{"formula": "tetragonal rutile stannic oxide", "case": "Rh_{Sn} defect, q = +1, S = 1, near-D2h (mmm) point group", "xc": "PBEsol on HSE06 geometries", "net spin on all the O atoms [electrons]": 1.03, "net spin on all the Rh atoms [electrons]": 0.97, "net spin on all the Sn atoms [electrons]": 0.00}
{"formula": "otherwise uncovered (110) surface of InP", "case": "reaction Ga(C2H5)2* → GaC2H5* + H* + C2H4(g) (β-hydride elimination; the group's β H atom goes to a surface In atom that is bonded to its site) at two bonded surface atoms (In-H and P-Ga(C2H5)2), surface supercell of 1.47 nm²", "xc": "transition-state theory on RPBE//r²SCAN+rVV10", "remark": "not checked against measurements; the products lie above the transition state", "log10 of the rate constant of crossing the barrier in s⁻¹ (from the start of the path, 400 °C)": 0.8, "log10 of the rate constant of crossing the barrier in s⁻¹ (from the start of the path, 550 °C)": 3.1, "log10 of the rate constant of crossing the barrier in s⁻¹ (from the start of the path, 700 °C)": 4.7}
{"formula": "Al(C2H5)3–I bond-breaking step Al(C2H5)3I* → Al(C2H5)3* + I* on Al-terminated D023-ZrAl3(110)", "xc": "rev-vdW-DF2", "remark": "this method puts whole depositions too far uphill", "reaction energy (each species adsorbed separately) [eV]": -0.55}
{"formula": "solid Cu(C10H12NO)2 (C10H12NO has SMILES CC(C)N=c1cccccc1[O-])", "case": "P41212 molecular crystal, primitive cell of 4 formula units", "xc": "PBE0-D4//rev-vdW-DF2", "remark": "the same calculation in rev-vdW-DF2 missed its lab check on differences between like compounds; melting and decomposition are ignored; this method overstates metal-organics' vapor pressures, on average over tenfold", "log10 of the vapor pressure in Pa (25 °C)": -6.0, "log10 of the vapor pressure in Pa (150 °C)": 1.1, "log10 of the vapor pressure in Pa (200 °C)": 2.9, "log10 of the vapor pressure in Pa (250 °C)": 4.3, "sublimation temperature at a vapor pressure of 1 Torr [K]": 451}
{"formula": "the reaction SiH2I2* → SiH2I* + I* on Si-terminated NbSi2(10-12) precovered with 3.9 N(CH3)2 per nm²", "case": "1.53 nm² cell", "xc": "harmonic transition-state theory on rev-vdW-DF2", "remark": "this method missed its lab check on clean surfaces' barriers; the layer rearranges into a higher form than its reference, and a lower one may exist; only an estimate, as no saddle converged", "log10 of the backward rate constant in s⁻¹ (300 °C, per site at unit coverages)": -3.7}
{"formula": "regular Hf atom (as a self-trapping site) near the interface of amorphous HfO2 on amorphous In3GaZn2O8", "case": "site in the amorphous HfO2 film, 2.4 Å off interface 1, CN = 6 (O)", "xc": "hybrid DFT (HSE06)", "remark": "one site in one model; the glass itself may hold the carrier; includes a wider rearrangement of the stack; involves a charge at which the stack's own anions bond to each other; not converged with the cell's size; this method missed its lab check", "transition level above valence band of amorphous In3GaZn2O8 (+2/0) [eV]": 0.46, "transition level below conduction band of amorphous In3GaZn2O8 (+2/0) [eV]": 1.80, "transition level above valence band of amorphous HfO2 (+2/0) [eV]": 0.90, "transition level below conduction band of amorphous HfO2 (+2/0) [eV]": 4.65}
{"formula": "α-quartz SiO2(10-10) with 7.6 vicinal silanols per nm²", "case": "ordered monolayer of the silanetriol C4H12O3Si (O-H* + R-Si(OH)3 → O-Si(OH)2R* + H2O, R = butyl), 3.82 × 10¹⁴ molecules/cm², 1 per cell", "xc": "BEEF-vdW on rev-vdW-DF2 geometries", "remark": "this kind of calculation missed its lab check; such changes were mostly too negative; the silanes aren't cross-linked", "change in work function on coating (the step in the vacuum level, with no band bending) [eV]": -0.31}
{"formula": "zinc blende gallium(III) phosphide", "sg": "#216", "case": "nearest-neighbor H_{i}–Zn_{Ga} pair, charge -1, spin 1/2, about Cs symmetry, nucleus: Ga with 4 P at 2.37 to 2.58 Å, with the most spin", "xc": "DD-PBE0 on HSE06 geometries", "remark": "this charge is never the stable one", "net spin on the atom (in its Voronoi cell) [electrons]": 0.249}
{"formula": "otherwise clean GaN(10-10) surface with a lone Sc atom in the nearest same-kind top site that isn't bonded to the site", "case": "reaction NH3(g) + CH3* → NH2* + CH4(g) (exchange with a surface group; the molecule's H atom bonds to the surface group's C atom, and the rest of the molecule stays on the surface) at a surface Ga atom, adjacent N-H group, surface supercell of 1.32 nm²", "xc": "r²SCAN+rVV10", "remark": "not checked against measurements", "adsorption energy before reaction (negative if bound) [eV]": -1.61, "reaction energy (from the separated reactants to the separated products) [eV]": -1.15, "reaction energy (from the separated reactants to the adsorbed products, before desorption) [eV]": -1.53, "desorption energy of the gaseous product [eV]": 0.38}
{"formula": "cubic nickel disilicide", "sg": "#225", "case": "CaF2 prototype, tensile axis ∥ [110], all other σ_ij = 0", "xc": "RPBE", "remark": "past the first instability in r2SCAN", "true tensile stress (at 17.5% tensile strain) [GPa]": 17.0, "true tensile stress (at 20% tensile strain) [GPa]": 18.2, "true tensile stress (at 22.5% tensile strain) [GPa]": 18.4, "true tensile stress (at 23.8% tensile strain) [GPa]": 18.3, "true tensile stress (at 25% tensile strain) [GPa]": 16.6}
{"formula": "first intermediate in the aqueous cleavage of the Si-Si bond of Si(OH)3-Si(GeH3)3 (a cluster model of SiGe) by HF", "case": "3 further explicit waters, etchant at 1 mol/L, associative path; at this point: adduct", "xc": "ωB97M-V/SMD//B3LYP-D4", "Si-Si Wiberg bond order (bond to the leaving group)": 0.83, "intrinsic atomic orbital charge on the central Si [e]": 1.61, "intrinsic atomic orbital charge on the leaving Si [e]": -0.14, "Si-F Wiberg bond order (new bond)": 0.45}
{"formula": "perovskite-phase BaTiO3 with Y occupying 2 of the Ba sites and Al occupying 2 of the Ti sites in 8 formula units", "case": "single SQS supercell, relaxed to zero stress, Cm symmetry, pseudocubic lattice with a ≤ b ≤ c, monodomain at 0 K, strain clamped", "xc": "r²SCAN+rVV10 with PBEsol's Born charges and ε∞", "remark": "this method missed its lab check; the cell is polar, so this may be a frozen ferroelectric's response", "lowest principal static permittivity": 33.5, "middle principal static permittivity": 95.4, "highest principal static permittivity": 101}